First-principles data

Task: estimate the r²SCAN+rVV10 result for O2 on the clean, siloxane-closed (0001) surface of α-quartz SiO2 (adsorbed as the whole molecule, 0.70 per square nanometre).
Answer: energy cost of deforming the surface to its adsorbed geometry 0.00 eV, E(adsorbate in adsorbed geometry) − E(relaxed free adsorbate) 0.00 eV, ΔE_int of the deformed adsorbate and slab -0.12 eV, nonlocal correlation contribution to the adsorption energy (dispersion) -0.08 eV, ΔZPVE upon adsorption 0.02 eV and highest-frequency harmonic mode of the adsorbate 1626 cm^-1

Q: What does r²SCAN+rVV10 give for NH3 on F- and NH-terminated β-Si3N4(0001) (6.0 and 6.0 per nm², respectively) (adsorbed as the whole molecule, 0.67 per square nanometre)?
A: The energy cost of deforming the surface to its adsorbed geometry is 0.05 eV, the E(adsorbate in adsorbed geometry) − E(relaxed free adsorbate) is 0.00 eV, the ΔE_int of the deformed adsorbate and slab is -0.49 eV, the nonlocal correlation contribution to the adsorption energy (dispersion) is -0.12 eV, the ΔZPVE upon adsorption is 0.06 eV and the highest-frequency harmonic mode of the adsorbate is 3578 cm^-1.

Task: estimate the r²SCAN+rVV10 result for acetic acid adsorbed on Si(100)-(2×1), with one F on each dimer atom (coverage 0.85 per nm², intact) (remark: at best metastable, as a reacted form is lower in r2SCAN+rVV10).
Answer: energy cost of deforming the surface to its adsorbed geometry 0.10 eV, E(adsorbate in adsorbed geometry) − E(relaxed free adsorbate) 0.06 eV, ΔE_int of the deformed adsorbate and slab -0.94 eV and nonlocal correlation contribution to the adsorption energy (dispersion) -0.22 eV

Task: estimate the r²SCAN+rVV10 result for AlMe2(OiPr) adsorbed on bare α-Al2O3(0001) (coverage 0.73 per nm², intact) (remark: at best metastable, as a reacted form is lower in r2SCAN+rVV10).
Answer: energy cost of deforming the surface to its adsorbed geometry 2.26 eV, E(adsorbate in adsorbed geometry) − E(relaxed free adsorbate) 3.47 eV, ΔE_int of the deformed adsorbate and slab -10.82 eV and nonlocal correlation contribution to the adsorption energy (dispersion) -0.61 eV

Task: estimate the r²SCAN+rVV10 result for GaMe3 adsorbed on chlorinated rutile TiO2(110), with 2.6 terminal Cl and 2.6 bridging Cl per nm² (coverage 0.87 per nm², intact) (remark: at best metastable, as a reacted form is lower in r2SCAN+rVV10).
Answer: energy cost of deforming the surface to its adsorbed geometry 0.38 eV, E(adsorbate in adsorbed geometry) − E(relaxed free adsorbate) 0.33 eV, ΔE_int of the deformed adsorbate and slab -1.62 eV and nonlocal correlation contribution to the adsorption energy (dispersion) -0.42 eV

Q: What does r²SCAN+rVV10 give for HBr adsorbed on amorphous HfO2 with 6.7 F per nm² (coverage 0.84 per nm², intact) (remark: one small patch, and a learned potential made the glass; the surface is metastable, as it has a lower form; at best metastable, as a reacted form is lower in r2SCAN+rVV10; a bond of the surface opens)?
A: The energy cost of deforming the surface to its adsorbed geometry is 0.48 eV, the E(adsorbate in adsorbed geometry) − E(relaxed free adsorbate) is 0.22 eV, the ΔE_int of the deformed adsorbate and slab is -1.35 eV, the nonlocal correlation contribution to the adsorption energy (dispersion) is -0.15 eV, the ΔZPVE upon adsorption is 0.03 eV and the highest-frequency harmonic mode of the adsorbate is 1307 cm^-1.

Q: What does r²SCAN+rVV10 give for SiH2(NMe2)2 adsorbed on bare TiN(100) (adsorbed as the whole molecule, 0.86 per square nanometre)?
A: The energy cost of deforming the surface to its adsorbed geometry is 0.39 eV, the E(adsorbate in adsorbed geometry) − E(relaxed free adsorbate) is 2.02 eV, the ΔE_int of the deformed adsorbate and slab is -4.95 eV and the nonlocal correlation contribution to the adsorption energy (dispersion) is -0.78 eV.

Q: What does r²SCAN+rVV10 give for Ti(OiPr)4 adsorbed on bare Cu(111) (coverage 0.67 per nm², intact)?
A: The energy cost of deforming the surface to its adsorbed geometry is 0.13 eV, the E(adsorbate in adsorbed geometry) − E(relaxed free adsorbate) is 0.19 eV, the ΔE_int of the deformed adsorbate and slab is -2.18 eV and the nonlocal correlation contribution to the adsorption energy (dispersion) is -1.13 eV.

Task: estimate the r²SCAN+rVV10 result for SiH2Cl2 adsorbate on a free graphene layer (adsorbed as the whole molecule, 0.77 per square nanometre).
Answer: energy cost of deforming the surface to its adsorbed geometry 0.00 eV, E(adsorbate in adsorbed geometry) − E(relaxed free adsorbate) 0.00 eV, ΔE_int of the deformed adsorbate and slab -0.33 eV, nonlocal correlation contribution to the adsorption energy (dispersion) -0.21 eV, ΔZPVE upon adsorption 0.01 eV and highest-frequency harmonic mode of the adsorbate 2279 cm^-1

Q: What does r²SCAN+rVV10 give for AlMe2Cl adsorbed on Ru(0001), with a full layer of H in fcc hollows (coverage 0.99 per nm², intact)?
A: The energy cost of deforming the surface to its adsorbed geometry is 0.02 eV, the E(adsorbate in adsorbed geometry) − E(relaxed free adsorbate) is 0.08 eV, the ΔE_int of the deformed adsorbate and slab is -0.69 eV and the nonlocal correlation contribution to the adsorption energy (dispersion) is -0.42 eV.